DFT results

We ran PBEsol ΔSCF on r2SCAN+rVV10 geometries on a surface Ru atom (bonded to 6 Al and 4 Ru, and to Br of the adsorbate; 0.1 Å above the adsorbate-free surface's top heavy atom) beside intact adsorbed HBr on bare RuAl(110) (coverage 1.00 per nm²) (remark: its lab check passed, but had no case like this; at best metastable, as a reacted form is lower) and found that its core-level Ru 3d5/2 binding-energy shift (relative to the substrate's own line) is 0.08 eV.